Computed values

crystal	symmetry	system	theory	remark	result
amorphous HfO₂ with 6.7×10¹⁴ OH/cm²	-	methoxo(methyl)bis(methylcyclopentadienyl)hafnium adsorbed on a full inhibitor layer of trimethoxy(propyl)silane (bound by Si(nPr)(OMe)3 + H* → SiC5H13O2* + CH4O; 2.5 per nm²), less one molecule per cell,, simulation cell cross-section 1.19 nm²	r2SCAN+rVV10	one patch of a glass that a learned potential made	shortest distance from the molecule's H to the surface's O 2.34 Å; height of the precursor's Hf above the undisturbed layer's top heavy atom 0.6 Å; net Bader charge of the adsorbed molecule 0.00 e
bare (110) face of molybdenum	-	MoO2Cl2 adsorbed on a full inhibitor layer of acetic acid (bound by AcOH → C2H3O* + O* + ½ H2; 3.9 per nm²), lateral cell area 1.54 nm², under 10 Pa of gas	transition-state theory on rev-vdW-DF2//r2SCAN+rVV10	not checked against measurements; with estimated vibrations	log10 of the equilibrium fractional coverage by the intact molecule, ignoring reactions (400 °C) -2.1
interstitial oxygen in amorphous indium gallium zinc oxide (In:Ga:Zn = 1:3:2)	-	mean of the values at the individual sites	HSE06 (relaxed in HSE06)	a learned potential made the glass; not checked against measurements, and a related check on crystals missed	effective correlation energy U -0.82 eV
α-quartz SiO2	P3221	As on Si's site next to F on O's site, charge +1, spin 1/2, about C1 symmetry, nucleus: O with 2 Si at 1.64 Å, 2.59 Å from the atom with the most spin	PBEsol on HSE06 geometries	this charge is never the stable one	isotropic ¹⁷O hyperfine coupling a -70.7 MHz; axial ¹⁷O hyperfine coupling b (A∥ = a + 2b) -18.3 MHz; net spin on the atom (in its Voronoi cell) 0.122 electrons
amorphous Al₂O₃ with 7.2×10¹⁴ OH/cm²	-	reaction O-H* + MoO2Cl2 → O-MoO2Cl* + HCl at a full inhibitor layer of 1,2-ethanedithiol (bound by ethanedithiol + OH* → C2H5S2* + H2O; 2.7 per nm²), lateral cell area 1.11 nm², under 10 Pa of gas	transition-state theory on optB88-vdW//r2SCAN+rVV10	not checked against measurements; one patch of a glass that a learned potential made; the slab has a lower form; with estimated vibrations	log10 of the rate constant of the reaction from the adsorbed state in s⁻¹ (400 °C) 2.1
wurtzite GaN	P63mc	interstitial Rh, net spin 1 μB at charge 0 and 0 μB at charge -1, in a metastable form at charge 0	DD-r2SCAN	such values missed their lab check	relaxation energy (charge 0, from the geometry of charge -1) 0.59 eV; Huang Rhys factor (charge 0, from the geometry of charge -1) 11; effective phonon energy (charge 0, along the 0/-1 configuration coordinate) 45 meV; relaxation energy (charge -1, from the geometry of charge 0) 0.56 eV; Huang Rhys factor (charge -1, from the geometry of charge 0) 11; effective phonon energy (charge -1, along the 0/-1 configuration coordinate) 44 meV
amorphous ternary oxide containing indium and zinc in a mole ratio of 1 to 3	-	Zn atom (bonded to 4 O; 2.75 Å from the defect) at an O vacancy holding two H (charge +2; as one H on metal and a hydroxyl; the missing O was bonded to 3 In and 1 Zn; nearest metals Zn at 2.1 Å, In at 2.1 Å, In at 2.2 Å, In at 2.7 Å and Zn at 2.8 Å)	DFT-r2SCAN	not checked against measurements; a learned potential made the glass; without the cell's charged background, about 0.2 eV higher per unit of positive charge; with the core hole its sign may differ	initial-state Zn 1s binding-energy shift (relative to its element's mean in the defect-free film) 0.10 eV; initial-state Zn 1s binding-energy shift (relative to the same atom without the defect) -0.04 eV
Sc-substituted wurtzite AlN (50% cation-site substitution)	-	(0001) film, -2% biaxial strain, one Al₂₄Sc₂₄N₄₈ SQS, single-domain	DFT-r2SCAN	not checked against measurements	elastic constant C11 293 GPa; elastic constant C12 160 GPa; elastic constant C13 139 GPa; elastic constant C33 175 GPa; elastic constant C44 93 GPa
lone Ru adatom on two epitaxial W monolayers strained to the in-plane lattice of the underlying Ta(110)	-	-	DFT-PBEsol	the same calculation in r2SCAN+rVV10 missed its lab check on metal adatoms; the added element's arrangement is assumed	adsorption energy from the free atom (negative if bound) -7.389 eV
AuAl	P21/m	Al vacancy, cell with β = 92°	RPBE + transition-state theory with r2SCAN vibrations	the same calculation in r2SCAN missed its lab check on diffusion in compounds; the path runs obliquely to this direction	log10 of the defect's own diffusion coefficient in cm²/s at 300 °C (across (100)) -8.2
Se-substituted GaAs (F-43m, As-site dopant fraction 6.25%, dopant concentration 1.4×10²¹ cm⁻³)	-	non-SOC calculation, ordered array of neutral impurities, host at its undoped r2SCAN lattice constants	HSE06 on r2SCAN geometries	this method missed its lab check	calculated change in the band gap (undoped host with as many electrons in jellium) -0.014 eV
CH₃OH* → CH₂OH* + H* on Ir(111) already carrying 13.6 × 10¹⁴ F adatoms/cm²	-	cell cross-section 1.03 nm^2	RPBE//rev-vdW-DF2	-	activation barrier from the adsorbed reactant 0.95 eV; reverse activation barrier from the separately adsorbed products 0.57 eV; energy of the transition state less that on the clean surface, both relative to the gas -0.65 eV
freestanding (101)-oriented ZrO₂ thin film 8 cation layers thick, cut from the ferroelectric orthorhombic Pca2_1 phase	-	c as polar axis, positive polar surface functionalized with NH₂⁻ and negative one with H⁺, areal density 1 per 37 Å² each	r2SCAN+rVV10	not checked against measurements	polar displacement in the film's middle as a share of the bulk's (along the bulk's direction) 111 %; polar displacement of the cations relative to the anions in the film's middle (in-plane magnitude) 0.220 Å; polar displacement of the cations relative to the anions in the film's middle (toward the positive face) 0.234 Å
polar orthorhombic (space group No. 29) ZrO₂ with Ce on 12.5% of cation sites, the dopants arranged to fill adjacent cation planes normal to c in turn	-	mechanically free, Zr₂₈Ce₄O₆₄ cell, monodomain, long axis as 1, polarization as 3, sign of P taken from the fluorite reference	DFT-r2SCAN	not checked against measurements	elastic constant C11 323 GPa; elastic constant C22 378 GPa; elastic constant C33 374 GPa; elastic constant C23 131 GPa; elastic constant C13 103 GPa; elastic constant C12 132 GPa
Si(OH)F₂–OSiH₃ + H2O (aqueous Si–O cleavage assisted by H₃PO₄, SiO₂ cluster model)	-	explicit solvation by 3 further H2O, 1 mol dm⁻³ etchant, by an associative mechanism	LC-ωPBE-D3(BJ)/SMD//B3LYP-D4	this method missed its lab check	Gibbs energy of the reactant complex relative to the separated reactants (25 °C) 10.9 kJ/mol; Gibbs energy of the first transition state relative to the separated reactants (Si-O forms, 25 °C) 40.2 kJ/mol; Gibbs energy of the first intermediate relative to the separated reactants (adduct, 25 °C) 32.4 kJ/mol; Gibbs energy of the second transition state relative to the separated reactants (H transfer, 25 °C) 38.8 kJ/mol; Gibbs energy of the second intermediate relative to the separated reactants (adduct, 25 °C) 34.2 kJ/mol; Gibbs energy of the third intermediate relative to the separated reactants (adduct, 25 °C) 37.1 kJ/mol
Ti in place of one Si atom in the top plane of the Si-terminated PtSi(011) surface	-	axes b < a < c	RPBE on rescaled rev-vdW-DF2 geometries	the same calculation in rev-vdW-DF2 missed its lab check on pure metals; magnetic, but relaxed without spin	substitution energy (Ti taken from solid Ti, Si returned to solid Si) 0.52 eV; segregation energy (from the like site 5.1 Å deep, negative if this site is favored) 0.25 eV
In interstitial in a-SiOCN with 11% H	-	total charge +1, sample mean over the set of cells	DFT-r2SCAN	the glass is a bond-switching model	Bader charge of In (at the transition state of migration) 0.79 e; net spin moment (at the transition state of migration) 0 μB; distance from In to its nearest atom (at the transition state of migration) 2.44 Å; strain energy of the glass (at the transition state of migration) 1.58 eV
gaseous W(CO)5(CNMe)	-	name: pentacarbonyl(methyl isocyanide)tungsten	ωB97M-V without VV10//ωB97X-D3(BJ)	-	dipole moment 6.44 D
F interstitial at the coincidence-lattice interface between Al₃Sc(111) and Ti-terminated TiN(111)	-	area per solute 0.87 nm², supercell with 1:4 surface cells, rotation angle 0°, in-plane strains in TiN of -3.4% and -3.4%	RPBE	the same calculation in r2SCAN missed its lab check; an idealized interface, with no sites tried inside the TiN; the conductor would break within itself first	Rice-Wang change in the work of separation per solute atom (negative if embrittling) (solute on the Al3Sc fracture surface) -2.05 eV
monoclinic InGaZnO₄	P2/m	complex formed by a Ga-on-Zn antisite defect and a Zn-on-Ga antisite defect, Ga and Zn ordered in rows, charge +1, spin 1/2, about C1 symmetry, nucleus: In with 6 O at 2.15 to 2.21 Å, 4.68 Å from the atom with the most spin	PBEsol on HSE06 geometries	-	quadrupole coupling eQVzz/h of ¹¹⁵In 138 MHz; net spin on the atom (in its Voronoi cell) 0.000 electrons
bimolecular gas-phase abstraction step SiH₃ + ScCl₃ → SiH₃Cl + ScCl₂	-	-	transition-state theory with Eckart tunneling on ωB97M-V//ωB97X-D3(BJ)	not checked against measurements; in ωB97M-V at 300 °C it's limited by the products' separation, so only an upper bound; overstated, as the saddle lies below the reactants	log10 of the reaction probability per collision (100 °C, high-pressure limit) -4.0; log10 of the reaction probability per collision (200 °C, high-pressure limit) -3.3; log10 of the reaction probability per collision (300 °C, high-pressure limit) -2.9; log10 of the reaction probability per collision (400 °C, high-pressure limit) -2.8
N_O in amorphous In-Ga-Zn-O (In:Ga:Zn = 1:2:1)	-	where the host O had bonds of 1.84 Å to Ga, 1.92 Å to Zn and 2.10 Å to In	DFT-HSE06	a learned potential made the glass; not checked against measurements, and a related check on crystals missed; a single hole may be bound too weakly; one site in one model; includes a lasting rearrangement of the glass	transition level below conduction band (0/-1) 0.55 eV; transition level above valence band (0/-1) 2.26 eV
O at the coincidence interface of Ru(0001) with Si-terminated 3C-SiC(111)	-	substituting for Ru 0.4 Å from the interface plane, one solute atom per 0.76 nm², matched at 4:3 surface cells, rotated by 30°, SiC strained by 1.4% and 1.4%	DFT-r2SCAN	not checked against measurements; an idealized interface, with no sites tried inside the SiC; the solute relaxes over 1 Å off that site	segregation energy from an interstitial site in bulk Ru (negative if bound) -2.30 eV
reaction BC* → B* + C* on Al/Rh-terminated RhAl(110)	-	-	harmonic transition-state theory on RPBE//rev-vdW-DF2	-	log10 of the forward rate constant in s⁻¹ (200 °C) -3.7; log10 of the forward rate constant in s⁻¹ (300 °C) -0.7; log10 of the forward rate constant in s⁻¹ (400 °C) 1.4; log10 of the backward rate constant in s⁻¹ (300 °C, per site at unit coverages) 6.4
amorphous indium gallium zinc oxide with an atomic ratio of In:Ga:Zn = 2:1:1	-	O atom (bonded to 1 In and 2 Ga; 3.56 Å from the defect) at an O vacancy (charge 0; the missing O was bonded to 3 In and 1 Ga; nearest metals In at 1.5 Å, In at 1.9 Å, Ga at 2.4 Å, In at 2.8 Å and Zn at 3.2 Å)	HSE06 on r2SCAN geometries	such values missed their lab check; a learned potential made the glass; includes a lasting rearrangement of the glass	quadrupole coupling C_Q of ¹⁷O 3.84 MHz
gaseous bis(acetylacetonato)tin (Sn(acac)2)	-	O atom (bonded to C and Sn; one of 4 alike), free molecule	PBEsol ΔSCF on r2SCAN+rVV10 geometries	-	core-level O 1s binding energy (from the vacuum level, calibrated to one measured line) 536.78 eV; core-level O 1s binding-energy shift (relative to O bonded to 2 H in gaseous H2O) -3.12 eV
gas-phase ion-pair formation e⁻ + InCl(OEt) → In(OEt)⁺ + Cl⁻ + e⁻	-	-	r2SCAN-D4//ωB97X-D3(BJ)	not checked against measurements	thermochemical threshold energy at 0 K 6.82 eV
TiO₂ (anatase, 8 f.u.) with Ti partially replaced by 1 Ga and 1 Sb	-	most stable configuration found, cell and ions fully relaxed, P4̄2m symmetry, ideal anatase axes (a ≤ b)	DFT (LDA)	the same calculation in r2SCAN+rVV10 missed its lab check	soft-mode frequency along a 257 cm-1; soft-mode frequency along b 257 cm-1; soft-mode frequency along c 317 cm-1; soft-mode share of the ionic permittivity along a 0.47; soft-mode share of the ionic permittivity along b 0.47; soft-mode share of the ionic permittivity along c 0.29
bare CoSi2(111), ending in a Si-Co-Si trilayer	-	surface Co atom (bonded to 7 Si, and to O of the adsorbate; 0.5 Å below the adsorbate-free surface's top heavy atom) beside intact adsorbed OH, coverage 0.91 per nm²	r2SCAN on r2SCAN+rVV10 geometries	-	Bader charge of Co (ground state) -0.71 e; Bader charge of Co (with the core hole, counting its charge) -0.48 e
amorphous ternary oxide containing indium and zinc in a mole ratio of 1 to 1	-	O atom (bonded to 2 In and 2 Zn; 2.95 Å from the defect) at an O vacancy holding one H (charge +1; as H on metal; the missing O was bonded to 2 In and 1 Zn; nearest metals Zn at 1.9 Å, In at 1.9 Å, In at 2.1 Å, Zn at 3.4 Å and Zn at 3.5 Å)	HSE06 on r2SCAN geometries	such values missed their lab check; a learned potential made the glass	quadrupole coupling C_Q of ¹⁷O 1.59 MHz
Si dangling bond (O_3≡Si•) near the nitrided SiO₂/Si(110) interface	-	6.1 Å into the amorphous SiO2 from interface 1, total charge 0, reaction: Si• + H2 → Si-H + H	LC-ωPBE + transition-state theory with a kT/h prefactor	one path at one site in one model; the same calculation in HSE06 missed its lab check	log10 of the zero-point-corrected forward rate per second (at 125 °C) 7.9; log10 of the zero-point-corrected forward rate per second (at 400 °C) 10.2; log10 of the zero-point-corrected reverse rate per second (at 125 °C) 10.6; log10 of the zero-point-corrected reverse rate per second (at 400 °C) 11.8
[Mn(H₂O)₆]³⁺ + NH₃ ⇌ [Mn(NH₃)(H₂O)₅]³⁺ + H₂O in water	-	-	r2SCAN-D4/SMD//B3LYP-D4 with 12 explicit outer waters	the same calculation in ωB97M-V/SMD missed its lab check; the method's mean absolute error on like measurements is 1.9 log units	log10 of the binding constant at 25 °C 6.0